Computed values

InGe3N5 (Pna2_1) was studied in r2SCAN, where its E_f equals -0.12 eV/atom.